Computed values

r2SCAN with HSE06 band edges gives N on S's site in Cu2Ga2TeS3 (C2) (site 2b at 0 0.78 0.5, in the growth that favours it most) a defect formation energy ΔHD,q (q = 0, EF = EV) of 2.51 eV and a defect formation energy ΔHD,q (q = -1, EF = EV) of 2.56 eV.